Simulation summary

Q: What does r2SCAN give for substitutional Mo on the Hf site (MoHf) in baddeleyite-type hafnium oxide (net spin 2 μB at charge 0 and 3 μB at charge -1) (remark: the host also self-traps holes; such values missed their lab check)?
A: The emission width at 0 K (hole capture at charge -1) is 0.50 eV.